First-principles data

| Formula | Symmetry | Case | Theory | Remark | Result |
|---|---|---|---|---|---|
| (010) B-type Sc2O3 surface | - | Sc2O3 termination above Sc2O3, from the bulk band edges | r2SCAN | - | EA 1.31 eV |
| Ag1.75Cu0.25CdSiS4 | Pmn21 | random alloy | r2SCAN | - | volume 21.8 A^3/atom |
| m-ZrO2 | - | bismuth-for-zirconium substitution (BiZr), at the defect's most favorable μ limit | r²SCAN with HSE06 band edges | further charges may be stable | defect formation energy with EF halfway between the VBM and CBM 0.77 eV |
| NbxCr1−xSi2 (x = 0.5) | P6222, #180 | random substitutional alloy | r2SCAN | - | volume 13.2 A^3/atom |